Calculated properties

According to r²SCAN+SOC, MgHg$_{2}$Cd$_{2}$Te$_{5}$ (I$\bar{4}$m2) (remark: The undoped crystal's own electrons and holes change the coefficient by 10 μV/K or more up to 10¹⁸ per cm³ at 600 K and up to 10¹⁹ at 900 K, and the second set's often at heavier doping and lower temperature too. Those values, of which some even have their sign reversed, hang on the gap, and on giving electrons and holes the same relaxation time. r2SCAN usually makes a gap too narrow. HSE06 gives these bands a gap of 0.77 eV) has an intrinsic thermopower at 300 K with a scattering rate proportional to the density of states of -764 μV/K, an intrinsic thermopower at 600 K with a scattering rate proportional to the density of states of -372 μV/K and an intrinsic thermopower at 900 K with a scattering rate proportional to the density of states of -243 μV/K.
At the r2SCAN meta-GGA level, the Te 3d core level of 1T-SiTe2 (P-3m1) (reference: NiTe2, in space group 164) shows an E$_{B}$ referred to the Fermi level of 572.03 eV, a BE shift of -0.59 eV, an initial-state contribution to the binding energy shift of -0.79 eV and a final-state part of the XPS binding energy shift of 0.20 eV.
According to r2SCAN meta-GGA, BaCuF$_{4}$ (Cmc2$_{1}$) has an average second-order on-site IFC of Ba atoms of 88 N/m, an average second-order on-site IFC of Cu atoms of 258 N/m and an average second-order on-site IFC of F atoms of 91 N/m.
At the HSE06+SOC level, holes in BaYAgS3 (Cmcm) shows a peak thermoelectric power factor per relaxation time at 300 K for a thermopower magnitude of 100 μV/K or more of 7.7 ×10¹⁰ W/(m K² s).
According to r²SCAN+rVV10, BaAgScTe$_{3}$ (P2$_{1}$/m) has an average second-order on-site IFC of Ag atoms of 52 N/m, an average second-order on-site IFC of Ba atoms of 59 N/m, an average second-order on-site IFC of Sc atoms of 85 N/m and an average second-order on-site IFC of Te atoms of 84 N/m.
At the r2SCAN meta-GGA level, Ca$_{2}$GaSbO$_{6}$ (P2$_{1}$/c) shows an electron polaron coupling constant α of 1.86, a polaron binding energy for electrons of 132 meV, a polaron mass for electrons of 0.66 m_e, a hole Fröhlich coupling constant of 4.51, a polaron binding energy for holes of 334 meV and a m$_{pol}$ (holes) of 8.7 m_e.
At the r²SCAN+SOC level, positive charge carriers (holes) in BaSiTe$_{3}$ (P$\bar{1}$) (remark: The undoped crystal's own electrons and holes change the coefficient by 10 μV/K or more up to 10¹⁸ per cm³ at 900 K, and the second set's often at heavier doping and lower temperature too. Those values hang on the gap, and on giving electrons and holes the same relaxation time. r2SCAN usually makes a gap too narrow. HSE06 gives these bands a gap of 1.43 eV) shows a Seebeck coefficient S at T = 300 K and doping concentration 1e+18 cm⁻³ of 507 μV/K, a Seebeck coefficient S at T = 300 K and doping concentration 1e+19 cm⁻³ of 313 μV/K, a Seebeck coefficient S at T = 300 K and doping concentration 1e+20 cm⁻³ of 153 μV/K and a Seebeck coefficient S at T = 300 K and doping concentration 1e+21 cm⁻³ of 48 μV/K.
According to r²SCAN+rVV10, Ba6AsP3 (R3) (at 600 K) has a phonon frequency below which 50% of the heat is carried for a grain size of 100 nm of 31 cm^-1 and a phonon frequency below which 90% of the heat is carried for a grain size of 100 nm of 95 cm^-1.
According to r2SCAN meta-GGA, Ba3Te2Se (P-3m1) has a temperature coefficient of the conduction band edge at 300 K (fixed lattice) of -0.11 meV/K, a zero-point shift ΔE$_{CBM}$ excluding lattice expansion of -34 meV and a fixed-lattice ΔE$_{CBM}$(300 K) of -56 meV.
Experiment gives Ru (P63/mmc) a Debye temperature of 580 K (A3). According to r2SCAN meta-GGA, hcp Ru (P6$_{3}$/mmc) has a high-frequency edge of the phonon DOS of 264 cm^-1, an arithmetic mean of the phonon frequencies of 199 cm^-1, a Debye characteristic temperature from the first moment of the phonon spectrum of 381 K, a width of the largest phonon bandgap of 0 cm^-1, a zero-point energy correction of 37.0 meV per atom and a c$_{v}$ at 298 K of 0.228 J/g·K.
At the r2SCAN meta-GGA level, KAl(BH4)4 (Fddd) shows a first moment of the normalized potassium partial phonon density of states of 86 cm^-1, a first moment of the normalized aluminum partial phonon density of states of 310 cm^-1, a first moment of the normalized boron partial phonon density of states of 579 cm^-1 and a first moment of the normalized hydrogen partial phonon density of states of 1342 cm^-1.
At the r2SCAN meta-GGA level, Y3CuSnS7 (P63) shows a heat of formation of -1.7 eV per atom.
According to r²SCAN+SOC, cubic PtBi$_{2}$ (remark: The undoped crystal's own electrons and holes change the coefficient by 10 μV/K or more up to 10²¹ per cm³ at 300 K, up to 10²¹ at 600 K and up to 10²¹ at 900 K, and the second set's often at heavier doping and lower temperature too. Those values hang on the overlap, and on giving electrons and holes the same relaxation time. HSE06 gives these bands no gap) has an intrinsic σ/τ at 300 K of 91 ×10¹⁸ per Ω m s, an intrinsic σ/τ at 600 K of 97 ×10¹⁸ per Ω m s and an intrinsic σ/τ at 900 K of 110 ×10¹⁸ per Ω m s.
At the r2SCAN meta-GGA level, D023-ZrGa$_{3}$ shows a frequency-pressure slope of the highest phonon mode of 3.8 cm-1/GPa, a mode gamma of the highest-energy phonon of 1.68, a lowest mode Grüneisen parameter γ$_{i}$, excluding modes below 50 cm-1 of 1.5 and a bulk modulus of elasticity of 108 GPa.
According to r²SCAN+SOC, electrons in MgPSeS2 (C2/m) has a Seebeck coefficient S at T = 300 K and doping concentration 1e+18 cm⁻³ of -543 μV/K, a Seebeck coefficient S at T = 300 K and doping concentration 1e+19 cm⁻³ of -346 μV/K, a Seebeck coefficient S at T = 300 K and doping concentration 1e+20 cm⁻³ of -166 μV/K and a Seebeck coefficient S at T = 300 K and doping concentration 1e+21 cm⁻³ of -48 μV/K.
At the r²SCAN+SOC level, positive charge carriers (holes) in half-Heusler HoPdBi (remark: The undoped crystal's own electrons and holes change the coefficient by 10 μV/K or more up to 10¹⁹ per cm³ at 300 K, up to 10²⁰ at 600 K and up to 10²⁰ at 900 K, and the second set's often at heavier doping and lower temperature too. Those values, of which some even have their sign reversed, hang on the gap, and on giving electrons and holes the same relaxation time. In the DFT code and without spin-orbit coupling, HSE06 gives these bands a gap of 0.15 eV) shows a peak thermoelectric power factor per relaxation time at 300 K for a thermopower magnitude of 100 μV/K or more of 3.0 ×10¹⁰ W/(m K² s), a peak thermoelectric power factor per relaxation time at 600 K for a thermopower magnitude of 100 μV/K or more of 9.2 ×10¹⁰ W/(m K² s) and a peak thermoelectric power factor per relaxation time at 900 K for a thermopower magnitude of 100 μV/K or more of 16 ×10¹⁰ W/(m K² s).
According to r²SCAN+U, ZnCo2SbO6 (P1) (at 600 K) has a phonon frequency at which cumulative κ$_{lat}$ reaches 50% of the total of 66 cm^-1 and a phonon frequency at which cumulative κ$_{lat}$ reaches 90% of the total of 177 cm^-1.
At the r2SCAN meta-GGA level, IrSbS (Pca2$_{1}$) shows a strongest infrared line wavenumber of 207 cm^-1, an integrated molar absorption coefficient of the strongest IR band of 125 km/mol, a total IR intensity of 509 km/mol and a highest polar LO phonon frequency of 365 cm^-1.
According to r²SCAN+rVV10, vacancy-ordered double perovskite Cs$_{2}$PtBr$_{6}$ has an rms vibrational amplitude of cesium along a single axis at T = 0 K of 0.049 Å, an rms vibrational amplitude of platinum along a single axis at T = 0 K of 0.034 Å and an rms vibrational amplitude of bromine along a single axis at T = 0 K of 0.051 Å.
According to r2SCAN meta-GGA, Pb2MoO5 (C2/m) has a highest polar LO phonon frequency of 917 cm^-1.
According to PBEsol+U, inverse trirutile Cr$_{2}$WO$_{6}$ (P4$_{2}$/mnm) has a highest polar LO phonon frequency of 781 cm^-1.
At the r2SCAN meta-GGA level, InAl$_{2}$N$_{3}$ (Cc) (300 K) shows an a-axis κ$_{ph}$ within one 100 nm crystallite of 17 W/m-K, a lattice thermal conductivity along the b axis within a single 100 nm grain of 13 W/m-K and a lattice thermal conductivity κ$_{L}$ of an individual 100 nm crystallite along the c axis of 20 W/m-K.
At the r2SCAN meta-GGA level, Hf5Ge3 (P63/mcm) shows an a-axis thermal pressure coefficient at 300 K of 2.8 MPa/K, a b-axis thermal pressure coefficient at 300 K of 2.8 MPa/K and a temperature derivative of thermal pressure in the c direction at 300 K of 4.0 MPa/K.
At the r2SCAN meta-GGA level, Ga$_{3}$O$_{3}$(AsO$_{4}$) (R3m) (300 K) shows a median mean free path (MFP) of heat-conducting phonons of 30 nm, a median phonon group velocity (heat-carrying modes) of 3.3 km/s and a median lifetime of heat-carrying phonons of 8.8 ps.